Computed values

| crystal | space group | method | bulk modulus K [GPa] |
|---|---|---|---|
| BeCdSn<sub>2</sub>Sb<sub>4</sub> | No. 121 | PBEsol | 47 |
| Ta<sub>2</sub>AgPdAl<sub>2</sub> | No. 12 | PBEsol | 183 |